[LDA] CoFe (space group No. 65): magnetic moment per atom = 2.23 μB/atom [experiment: CoFe (phase not stated): saturation moment per atom 2.4 μB (293 K)]